Calculated properties

[LAK on r²SCAN geometries] amorphous Ga-Zn oxide (Ga:Zn = 1:2), Zn atom (neighbours O at 1.90, 1.90, 1.98 and 2.22 Å; nearest metal Ga at 2.84 Å; 4.76 Å from the defect) at an O vacancy (charge +1; the missing O was bonded to 1 Ga and 2 Zn; nearest metals Ga at 1.7 Å, Zn at 2.0 Å, Zn at 2.3 Å, Ga at 3.2 Å and Ga at 3.5 Å) (remark: not checked against measurements; a learned potential made the glass; the isotropic part lacks core polarization; this form is never the stable one in HSE06): A_iso(⁶⁷Zn) = 18.0 MHz, principal value of A(⁶⁷Zn) with the smallest magnitude = 16.4 MHz, ⁶⁷Zn hyperfine coupling A_yy (intermediate-magnitude principal value) = 17.6 MHz, principal value of A(⁶⁷Zn) with the largest magnitude = 19.9 MHz
[B2GP-PLYP-D3(BJ)//ωB97X-D3(BJ)] gaseous MoCl(PMe3)2, name: chlorobis(trimethylphosphine)molybdenum: electronic energy of the sextet state with respect to the quartet state = 0.38 eV, electronic energy of the S = 1/2 state relative to the S = 3/2 state = 0.52 eV
[r²SCAN+rVV10] pseudomorphic Fe/Mo(110): epitaxial strain vs. relaxed bcc (110) of the film material (tension > 0) = 10.1 %
[harmonic transition-state theory on r²SCAN+rVV10//rev-vdW-DF2] reaction Rh(Me-amd)* + H* → Rh* + HMe-amd* on Rh(111), HMe-amd: N,N'-dimethylacetamidine, Me-amd: N,N'-dimethylacetamidinate (remark: the same calculation in rev-vdW-DF2 missed its lab check on barriers; the saddle is only one stage's, and another may be higher; DFT didn't follow the whole path; the slab's lower magnetic state isn't used): log10 of the forward rate coefficient in s⁻¹ per surface site at 200 °C, for unit coverages of the reactants = 5.7, log10 of the forward rate coefficient in s⁻¹ per surface site at 300 °C, for unit coverages of the reactants = 7.1, log10 of the forward rate coefficient in s⁻¹ per surface site at 400 °C, for unit coverages of the reactants = 8.1, lg(k_rev/s⁻¹) at 300 °C, site-normalised, unit coverages = 10.6
[B2GP-PLYP-D3(BJ)//ωB97X-D3(BJ)] dissociative electron capture by gaseous Cr(OH)₂ to form the Cr(OH)⁻ anion and neutral OH (remark: not checked against measurements): thermochemical reaction threshold ΔE(0 K) = 3.49 eV
[r²SCAN+rVV10] low-cristobalite SiO₂ (101) facet terminated by single silanols at 4.9/nm², Ga atom (in C2H6GaO3; bonded to 2 C, and to 2 O of the surface) of the adsorbed product of the step O-GaMe2* + O3 → O-GaMe(CH2-OOOH)* (earlier: GaMe3 binds at O-H and loses Me as CH4), coverage 0.61 per nm² (remark: the product may have lower forms): length of the shortest gallium–carbon bond = 1.94 Å, longest Ga-C bond distance = 1.97 Å, shortest Ga(adsorbate)–O(surface) bond length = 1.87 Å, longest Ga–O bond length to the surface = 2.26 Å, z coordinate relative to the highest non-hydrogen atom of the slab without adsorbate = 1.1 Å
[r²SCAN+rVV10] GeAsSe (Pnna), Sb replacing Se: N_unpaired (q = +1) = 0.0, N_unpaired (q = 0) = 1, N_unpaired (q = -1) = 0.0, local magnetic moment on the Sb atom in charge state 0, within its PAW sphere = 0.26 μ_B
[DFT (r2SCAN)] cubic diamond (carbon), interstitial Al: shortest Al–C bond length, q = +2 = 1.69 Å, shortest Al–C bond length, q = +1 = 1.72 Å, shortest Al–C bond length, q = 0 = 1.81 Å, shortest Al–C bond length, q = -1 = 1.76 Å, shortest Al–C bond length, q = -2 = 1.77 Å
[DFT-PBEsol] tungsten carbide (P-6m2), H randomly substituted for C, 5.9 per 100 lattice sites, or 12% of the C sites: minimum H–H nearest-neighbor distance = 1.86 Å, d_min(H–C) = 2.34 Å, d_min(H–W) = 1.84 Å, minimum C–C nearest-neighbor distance = 2.79 Å, d_min(C–W) = 2.13 Å, minimum W–W nearest-neighbor distance = 2.65 Å
[LAK on r²SCAN geometries] amorphous oxide with a metal composition of In:Ga:Zn = 2:1:1, Zn atom (bonded to 4 O; to 5 O without the defect; 2.10 Å from the defect) at an O vacancy (charge +2; the missing O was bonded to 1 In, 1 Ga and 1 Zn; nearest metals Ga at 2.1 Å, Zn at 2.1 Å, In at 2.3 Å, In at 3.7 Å and In at 3.8 Å) (remark: such values missed their lab check; a learned potential made the glass; the sign means little, as η is near 1): ⁶⁷Zn quadrupolar coupling constant C_Q = -17.4 MHz
[r²SCAN + harmonic transition-state theory] Ge dangling bond bonded to two Si atoms and one Ge atom near the interface between SiO₂ and fully relaxed Si₀.₂₅Ge₀.₇₅(001), 0.9 Å into the Si0.25Ge0.75 from interface 1, total charge 0, reaction: Ge-H → bare Ge + H in a nearby bond (remark: one path at one site in one model; the products have a lower arrangement; only H's modes are counted, with one too many at the saddle; no tunnelling; the same calculation in HSE06 missed its lab check): k_r,H/k_r,D at 125 °C = 1.2, k_r,H/k_r,D at 400 °C = 1.1
[PBEsol ΔSCF on r²SCAN+rVV10 geometries] bare GaAs(110), surface As atom (bonded to 3 Ga, and to Zn of the adsorbate; 0.2 Å below the adsorbate-free surface's top heavy atom) beside reacted ZnEt2 (split into C2H5Zn (on As) and C2H5 (on Ga)), coverage 0.74 per nm² (remark: its lab check passed, but had no case like this; its calibration, in a metal, may not carry over; other products may be lower): As 3d5/2 BE (vs. E_vac of the adsorbate-free surface, one-point calibration to experiment) = 45.85 eV
[HSE06 on r²SCAN geometries] amorphous oxide with a metal composition of In:Ga:Zn = 5:1:6, H atom (neighbours Zn at 1.60 Å (which has 3 O), Zn at 1.71 Å (4 O); nearest O at 2.40 and 2.81 Å) at interstitial H (charge -1; as H on metal; nearest metals Zn at 1.6 Å, Zn at 1.7 Å, In at 2.7 Å, In at 3.4 Å and Ga at 3.6 Å) (remark: such values missed their lab check, which had only other elements; a learned potential made the glass; usually not the lowest form at this charge; includes a lasting rearrangement of the glass): quadrupolar coupling C_Q(²H) = 0.051 MHz, asymmetry parameter of the nuclear quadrupole interaction = 0.89
[hybrid DFT (HSE06)] wurtzite AlN with Ca on 33.3% of the cation sites and V on 16.7% of the cation sites, stress-free, one quasi-random Al24Ca16V8N48 cell, single domain (remark: not checked against measurements): elastic constant C11 = 151 GPa, elastic constant C12 = 58 GPa, elastic constant C13 = 66 GPa, elastic constant C33 = 162 GPa, elastic constant C44 = 36 GPa
[rev-vdW-DF2] H atom adsorbed on the Ni(111) surface: net atoms-in-molecules (AIM) charge of the adsorbate = -0.24 e, work function shift on adsorption at 1 adsorbate per 0.85 nm² = 0.01 eV, highest adsorbate normal-mode frequency (harmonic approximation) = 1125 1/cm
[DFT (r2SCAN)] Ti adatom on TiSi₂(111) (C54 phase, Si-terminated), top atoms shifted to the lowest form found in the cut's own cell, with a the shortest axis and c the longest (remark: not checked against measurements; a lower path may exist; the path runs obliquely to this direction): effective attempt frequency ν* (Vineyard) for migration across [-110] = 16 THz, imaginary frequency at the top of the migration barrier across [-110], given as a positive number = 3.5 THz
[LAK on r²SCAN geometries] amorphous In-Ga-Zn oxide (In:Ga:Zn = 3:1:2), O atom (bonded to 4 In; 3.68 Å from the defect) at an O vacancy holding one H (charge +1; as H on metal; the missing O was bonded to 3 In; nearest metals In at 2.0 Å, In at 2.0 Å, In at 2.2 Å, Ga at 3.5 Å and Zn at 3.7 Å) (remark: such values missed their lab check; a learned potential made the glass): oxygen-17 quadrupolar coupling C_Q = -2.50 MHz
[binary-encounter-Bethe (BEB) theory on Hartree-Fock orbitals with an ωB97M-V threshold] gaseous ZnEt2(NMe3), name: diethyl(trimethylamine)zinc (remark: not checked against measurements): total electron ionization cross section at 8 eV = 0.0246 Å², total electron ionization cross section at 10 eV = 0.537 Å², total electron ionization cross section at 12 eV = 1.24 Å², total electron ionization cross section at 15 eV = 3.26 Å², total electron ionization cross section at 20 eV = 8.46 Å², total electron ionization cross section at 30 eV = 16.4 Å²
[LAK on r²SCAN geometries] amorphous oxide with a metal composition of In:Ga:Zn = 4:2:3, In atom (neighbours O at 2.13, 2.15, 2.16, 2.18, 2.37 and 2.39 Å; nearest metal Zn at 3.19 Å; 4.53 Å from the defect) at interstitial H (charge 0; as H on metal; nearest metals Zn at 1.8 Å, In at 2.0 Å, Zn at 3.1 Å, In at 3.1 Å and Zn at 3.1 Å) (remark: a learned potential made the glass; the structure isn't a minimum in HSE06; the isotropic part lacks core polarization; this form is never the stable one in HSE06): ¹¹⁵In isotropic hyperfine coupling constant = -87.0 MHz, principal ¹¹⁵In hyperfine coupling constant of least magnitude = -84.0 MHz, ¹¹⁵In HFCC (intermediate-magnitude principal component) = -88.0 MHz, strongest principal hyperfine coupling to the indium-115 nucleus = -89.0 MHz
[r²SCAN + Boltzmann transport with a constant mean free path] KNi2In9 (P6/mmm), r2SCAN structure (remark: not checked against measurements): transverse orbital magnetoresistance Δρ/ρ at Bλ = 100 T nm (averaged over three axes) = 3.0 %, transverse orbital magnetoresistance Δρ/ρ at Bλ = 1000 T nm (averaged over three axes) = 69 %, longitudinal orbital MR (three-axis average, field × mean free path = 100 T nm) = 1.3 %, longitudinal orbital MR (three-axis average, field × mean free path = 1000 T nm) = 21 %
[rev-vdW-DF2] reaction MoO(acac)2* → MoO(acac)* + acac* on Mo(110), acac: acetylacetonate (remark: this method missed its lab check; the barrier may be far too high, as the path may not begin at the reactant's lowest pose): barrier height from the adsorbed reactant to the transition state = 0.50 eV
[PBE0-D3(BJ)/SMD//B3LYP-D4] SiH(SiH₃)₂–Br + HF reaction in water (Si–Br cleavage, cluster model of Si following a halogen etch), 3 further explicit waters, etchant at 1 mol/L, direct path with no adduct (remark: this method missed its lab check): relative Gibbs energy of the pre-reactive complex (25 °C, separated reactants as zero) = 32.5 kJ/mol, Gibbs free energy of the product complex relative to the separated reactants at 25 °C = -11.1 kJ/mol
[r²SCAN on HSE06 geometries] alpha-gallium nitride, Mg replacing Ga, charge 0, spin 1/2, about C1 symmetry, nucleus: Ga with 4 N at 1.94 to 1.95 Å, 4.85 Å from the atom with the most spin (remark: may not be the lowest state of this charge; the cell is far too small for this state): ⁶⁹Ga nuclear quadrupole coupling eQV_zz/h = 2.47 MHz, spin density integrated over the atom's Voronoi cell = -0.001 electrons
[PBEsol ΔSCF on r²SCAN+rVV10 geometries] Si(100)(2×1) with 0.5 ML OH and 0.5 ML H paired on each dimer, with OH confined to one side of the row, O atom (in C2HF3O2; bonded to H and C) of reacted CF3COOH (inserted into a surface Si-Si bond), coverage 0.85 per nm² (remark: other products may be lower): O 1s BE (vs. E_vac of the adsorbate-free surface, one-point calibration to experiment) = 537.70 eV
[PBEsol ΔSCF on r²SCAN+rVV10 geometries] bare TiN(100), C atom (bonded to 3 H and C) of intact adsorbed EtSH, coverage 0.86 per nm² (remark: its lab check passed, but had no case like this; the hole is probably overscreened in this small cell): C 1s XPS peak position on a Fermi-referenced binding-energy scale calibrated with one measured line = 286.32 eV
[ωB97X-D3(BJ)] gaseous Si(O)MeF⁻, doublet, anion of: fluoro(methyl)oxosilicon: ZPE = 1.140 eV, lowest normal-mode frequency (harmonic) = 141 1/cm, highest ν_harm = 3130 1/cm
[scalar-relativistic r²SCAN] isolated neutral Na–Ba atom pair, lowest electronic state found: highest occupied molecular orbital energy at a separation of 0.5 Å = -3.31 eV, highest occupied molecular orbital energy at a separation of 0.6 Å = -3.61 eV, highest occupied molecular orbital energy at a separation of 0.7 Å = -2.73 eV, highest occupied molecular orbital energy at a separation of 0.8 Å = -3.16 eV, highest occupied molecular orbital energy at a separation of 0.9 Å = -2.53 eV, highest occupied molecular orbital energy at a separation of 1 Å = -3.37 eV
[ωB97M-V//r²SCAN+rVV10] amorphous HfO₂ with 6.7×10¹⁴ OH/cm², reaction C2F3O2* + H* → CF3COOH at a full inhibitor layer of CF3COOH (bound by CF3COOH + OH* → C2O2F3* + H2O; 4.2 per nm²), 1.19 nm² cell (remark: r2SCAN+rVV10 missed its lab check on layers' densities and losses; one patch of a glass that a learned potential made): activation energy E_a = 1.66 eV, ΔE_rxn to the separated products = 1.59 eV
[HSE06 + a hydrogenic model with r²SCAN's band mass] indium gallium zinc oxide (R3m), Si replacing Ga (remark: the host's gap may be too narrow; this method missed its lab check): E(1+/0) - E_VBM = 3.01 eV, E_CBM - E(1+/0) = 0.03 eV
[ωB97M-V//ωB97X-D3(BJ)] the gas-phase dissociative ionization e⁻ + ClO → O⁺ + Cl + 2 e⁻ (remark: not checked against measurements; unsure, as CCSD(T) disagrees): thermochemical reaction threshold ΔE(0 K) = 16.57 eV
[scalar-relativistic CCSD(T)] isolated neutral Ba–Hg atom pair, lowest electronic state found, head-on collision, by centre-of-mass energy (remark: not checked against measurements; less sure, as one determinant describes the pair poorly): turning-point distance for a collision energy of 1000 eV = 0.787 Å
[HISS] a Ge dangling bond (backed by three Ge) with added F near the interface of Al2O3 on Ge(001), 0.5 Å into the Ge from interface 2, the lower (001) face of Ge against Al2O3 (remark: one site in one model; the site was built around H, so may be tight; a lower structure may be missing; the defect moves or rebonds away from this site; not checked against measurements): F binding energy at fixed charge state q = 0 (free-atom reference, positive = bound) = 4.22 eV, binding energy referenced to a single F atom in vacuum (p-type limit with E_F at the Ge VBM, positive for exothermic binding) = 4.22 eV, energy required to remove F as a free atom with E_F at the center of the Ge bandgap = 4.12 eV, binding energy relative to an isolated F atom with the Fermi level at the Ge conduction band minimum (positive = bound) = 3.65 eV